{"compound": "monoclinic zirconia", "system": "Nb substituting for Zr next to C substituting for O, lowest formation energy configuration for each q", "method": "r2SCAN meta-GGA", "remark": "not checked against measurements", "transition level above valence band (-1/-2) [eV]": 4.13, "pressure coefficient of the transition level's height above the valence band (-1/-2) [meV/GPa]": 26, "pressure coefficient of the transition level's depth below the conduction band (-1/-2) [meV/GPa]": -25}
{"compound": "rutile (titanium dioxide)", "system": "Tc substituting for Ti, net spin moment: 2 μB for charge -1, 3 μB for charge -2", "method": "HISS", "remark": "depends on the cell's size; this method missed its lab check", "transition level above valence band (-1/-2) [eV]": 3.36, "transition level below conduction band (-1/-2) [eV]": 0.79}
{"compound": "magnesium aluminate spinel", "space_group": "Fd-3m, No. 227", "system": "Ru substituting for Al", "method": "G0W0 from r2SCAN + r2SCAN relaxation energies", "remark": "less sure for a partly filled d or f shell; the host's gap may be too narrow; not converged with the cell's size; not checked against measurements", "transition level above valence band (0/-1) [eV]": 5.43}
{"compound": "silicon-I", "system": "O interstitial defect next to a N interstitial defect, net spin moment: 1 μB for charge 0, 0 μB for charge -1", "method": "r2SCAN meta-GGA", "remark": "one charge is never the lowest (negative U); this method missed its lab check", "transition level above valence band (0/-1) [eV]": 0.76, "transition level below conduction band (0/-1) [eV]": 0.01}
{"compound": "ordered Sc0.125Al0.875N", "space_group": "Cm, No. 8", "system": "Pt substituting for Al, ordered alloy, Wyckoff position 2a, coordinated by 4 N at an average distance of 1.91 Å", "method": "G0W0 from r2SCAN + r2SCAN relaxation energies", "remark": "spin-orbit coupling matters here, and is left out; less sure for a partly filled d or f shell; a charge may not be stable; an unsure finite-size correction; the carriers may be the host's own; the host's gap may be too narrow; not converged with the cell's size; not checked against measurements", "transition level above valence band (+3/+2) [eV]": 0.14}
{"compound": "4H-silicon carbide", "space_group": "P63mc, No. 186", "system": "Sc substituting for Si next to O substituting for C, lowest formation energy configuration for each q", "method": "DD-r2SCAN", "remark": "not checked against measurements", "transition level above valence band (+1/0) [eV]": 2.58, "pressure coefficient of the transition level's height above the valence band (+1/0) [meV/GPa]": 23, "pressure coefficient of the transition level's depth below the conduction band (+1/0) [meV/GPa]": -20}
{"compound": "stibnite Sb2S3", "space_group": "Pnma", "system": "interstitial W", "method": "DD-RSH-CAM", "remark": "a lower state may be missing; spin-orbit coupling matters here, and is left out; less sure for a partly filled d or f shell; a charge may not be stable; this method missed its lab check", "transition level above valence band (-2/-4) [eV]": 1.55, "transition level below conduction band (-2/-4) [eV]": 0.27}
{"compound": "Bi3SbTe6", "space_group": "R-3m", "system": "F on Te's site, an ordered alloy, on the 3a site with 6 Bi neighbours at a mean 3.26 Å", "method": "r2SCAN+rVV10 with HSE06 band edges", "remark": "spin-orbit coupling matters here, and is left out; this method missed its lab check", "transition level above valence band (+1/-1) [eV]": 0.55, "transition level below conduction band (+1/-1) [eV]": 0.15}
{"compound": "zinc blende Si0.5Ge0.5", "system": "Si vacancy next to Sb substituting for Si, chemically ordered alloy, total spin moment of 1 μ_B in the 0 charge state and 2 μ_B in the -1 charge state", "method": "DD-r2SCAN", "remark": "the same atoms are lower as another defect; the spin is unsure", "transition level above valence band (0/-1) [eV]": 0.45, "transition level below conduction band (0/-1) [eV]": 0.65}
{"compound": "O adatom on a freestanding SnO monolayer", "method": "dielectric-dependent range-separated hybrid r2SCAN", "remark": "the adatom has sunk in, nearly as a split interstitial; such values missed their lab check", "transition level above valence band (+2/0) [eV]": 1.41, "transition level below conduction band (+2/0) [eV]": 4.21, "transition level relative to the vacuum level (+2/0) [eV]": -5.65}
{"compound": "monoclinic HfO2", "space_group": "P21/c", "system": "vacancy of Hf next to a vacancy of O, on the O site with 3 Hf neighbours at a mean 2.08 Å, net spin 1 μB at charge +1 and 0 μB at charge 0", "method": "HISS", "remark": "this method missed its lab check", "transition level above valence band (+1/0) [eV]": 1.95, "transition level below conduction band (+1/0) [eV]": 4.63}
{"compound": "Cl adatom, Se side, on free-standing monolayer Janus 2H-WSSe", "method": "rev-vdW-DF2", "remark": "its spin or shape changed in this method; such values missed their lab check", "transition level above valence band (0/-1) [eV]": 0.55, "transition level below conduction band (0/-1) [eV]": 1.20, "transition level relative to the vacuum level (0/-1) [eV]": -5.09}
{"compound": "β-gallium oxide", "system": "Ga vacancy next to S substituting for O, mean bond lengths 1.84 Å to the 4 O neighbours of the Ga site and 1.91 Å to the 3 Ga neighbours of the O site, net magnetization 1 μB at charge -2 and 0 μB at charge -3", "method": "HISS", "remark": "one charge is never the lowest (negative U); this method missed its lab check", "transition level above valence band (-2/-3) [eV]": 3.63, "transition level below conduction band (-2/-3) [eV]": 1.76}
{"compound": "ZB gallium arsenide", "system": "Cr substituting for Ga, lowest formation energy configuration for each q", "method": "HSE06 hybrid DFT", "transition level above valence band (+1/0) [eV]": 0.11, "pressure coefficient of the transition level's height above the valence band (+1/0) [meV/GPa]": -2, "pressure coefficient of the transition level's depth below the conduction band (+1/0) [meV/GPa]": 119, "measured": "GaAs (F-43m): defect level above the valence band = 0.5 eV (for Cr, hole trap, donor-like, Cr3+/Cr4+ level of isolated Cr on Ga site, approximate, photocapacitance and DLTS)"}
{"compound": "ordered Ga0.5Al0.5Sb", "space_group": "P-4m2, No. 115", "system": "P interstitial defect, chemically ordered alloy", "method": "r2SCAN+rVV10 with HSE06 band edges", "remark": "a lower state may be missing; spin-orbit coupling matters here, and is left out; a charge may not be stable", "transition level above valence band (+1/0) [eV]": 0.39, "transition level below conduction band (+1/0) [eV]": 0.70, "transition level above valence band (0/-1) [eV]": 0.52, "transition level below conduction band (0/-1) [eV]": 0.57}
{"compound": "HfZrO4", "space_group": "Pc", "system": "F on O's site next to La on Hf's site, an ordered alloy, in its lowest form at each charge", "method": "HSE06 hybrid DFT", "remark": "its two charges lie on unlike sites or axes; not checked against measurements", "transition level above valence band (0/-1) [eV]": 5.28, "pressure coefficient of the transition level's height above the valence band (0/-1) [meV/GPa]": 16, "pressure coefficient of the transition level's depth below the conduction band (0/-1) [meV/GPa]": -5}